First-principles data

r²SCAN+rVV10 run on tetragonal ordered CuGa0.5Al0.5Te2(101) (I-42m, #121), outermost layer Ga, subsurface Te and, on the other side, outermost layer Te, subsurface Cu, Te and Al finished: mean surface energy γ = 0.74 J m⁻², mean tensile surface stress τ (in-plane average) = 1.1 N/m
r2SCAN run on Cu5Sn2S7 (C2), (001) surface, ending in S over Cu finished: workfunction = 6.02 eV
HSE06 run on chalcopyrite ZnGeSb2(001) (I-42d, #122), outermost layer a half-occupied layer of Sb, subsurface ZnGe, from the bulk band edges finished: ionisation energy = 4.80 eV
r2SCAN run on monoclinic Sr2Sb2O2S3(001) (C2/m, #12), outermost layer a half-occupied layer of S, subsurface Sb finished: calculated energy gap at the surface = 1.34 eV
HSE06 run on zircon-type CaCrO4, Dy incorporated on the Ca sublattice (Dy_Ca) (remark: further charges may be stable; 4f levels left out) finished: E(0/+1) - E_VBM = 2.89 eV, E_CBM - E(0/+1) = 0.81 eV
r²SCAN+rVV10 with HSE06 band edges run on 3R-MoSeS (R3m), interstitial H, in the growth that favours it most (remark: further charges may be stable) finished: formation energy at the VBM for charge state +1 = 1.18 eV, formation energy at the VBM for charge state 0 = 2.13 eV
HSE06 run on aragonite CaCO3 (Pnma, #62), La incorporated on the Ca sublattice (La_Ca) finished: E(-1/+1) - E_VBM = 4.33 eV, E_CBM - E(-1/+1) = 1.89 eV
r²SCAN+rVV10 run on rhombohedral TeSe2(10-110) (R-3m, #166), outermost layer Se, subsurface Se, Te and Se finished: surface relaxation Δz of the outer Se atoms (relative to the slab center, outward positive) = 0.02 Å
DD-RSH-CAM run on C15H10Cl2O (P-1), C vacancy, site 2i at 0.42 0.48 0.32 finished: E(0/+1) - E_VBM = 0.73 eV, E_CBM - E(0/+1) = 3.48 eV
r²SCAN+rVV10 with HSE06 band edges run on Mg2TeSe (P3m1), Al on Mg's site, site 1b at 1/3 2/3 0.46 finished: E(0/+1) - E_VBM = 2.60 eV, E_CBM - E(0/+1) = 0.06 eV
DD-RSH-CAM run on cubic ZnIn2S4 (Fd-3m), Li on Zn's site finished: E(-1/+3) - E_VBM = 0.85 eV, E_CBM - E(-1/+3) = 1.92 eV
HSE06 run on Ag2MgF8 (P21/c), (001) surface, ending in F (out of AgF) over F, Ag (out of AgF), F, F, Mg, F, F, AgF, F, F, AgF and F, from the bulk band edges finished: ionisation energy = 11.17 eV
r²SCAN with HSE06 band edges run on olivine-type Ca2SiS4, Li incorporated on the Ca sublattice (Li_Ca), site 4a: 0 0 0 finished: luminescence band width at 300 K for capture of an electron by the defect with charge 0 = 0.52 eV
r²SCAN with HSE06 band edges run on tetragonal CuAl3P2Se2 (P-4m2, #115), P-on-Se antisite (P_Se) finished: unpaired electron number in the q = 0 state = 1, unpaired electron number in the q = -1 state = 0.00
HSE06 run on β-Ga2O3 (C2/m), C on O's site next to Mg on Ga's site (remark: the host may rearrange around C_O–Mg_Ga(+3)) finished: E(+2/+3) - E_VBM = 2.37 eV, E_CBM - E(+2/+3) = 1.81 eV
DD-RSH-CAM run on CaAl2O(BO3)2 (R-3c), O vacancy, site 6a at 0 0 0.25 (remark: further charges may be stable) finished: E(0/+2) - E_VBM = 4.54 eV, E_CBM - E(0/+2) = 4.90 eV